At the Boltzmann equation in PET-MAD, on a structure that the potential relaxed and DFT didn't level, BGaGeO4 [Pnma] (temperature: 300) shows an average phonon thermal conductivity at 300 K from Boltzmann transport with an ML potential of 6.26 W/(m K), a phonon thermal conductivity in the direction of highest conductivity at 300 K from Boltzmann transport calculations with an ML potential of 8.76 W/(m K), a κ_L along the lowest-κ direction at 300 K (MLIP, BTE) of 4.63 W/(m K), a κ_L,max/κ_L,min at 300 K (MLIP, BTE) of 1.89, an average isotopically pure lattice thermal conductivity at 300 K (BTE, machine-learning potential) of 6.36 W/(m K) and a MLIP-predicted mean relative line width of the phonon modes at 300 K from the Peierls-Boltzmann equation of 1.7 %.

According to Boltzmann equation in PET-MAD, on a structure that the potential relaxed and DFT didn't, Bi3In3Na2O12 [R3] (temperature: 300) has an average phonon thermal conductivity at 300 K from Boltzmann transport with an ML potential of 2.45 W/(m K), a phonon thermal conductivity in the direction of highest conductivity at 300 K from Boltzmann transport calculations with an ML potential of 2.69 W/(m K), a κ_L along the lowest-κ direction at 300 K (MLIP, BTE) of 1.96 W/(m K), a κ_L,max/κ_L,min at 300 K (MLIP, BTE) of 1.37, an average isotopically pure lattice thermal conductivity at 300 K (BTE, machine-learning potential) of 2.45 W/(m K) and a MLIP-predicted mean relative line width of the phonon modes at 300 K from the Peierls-Boltzmann equation of 4.9 %.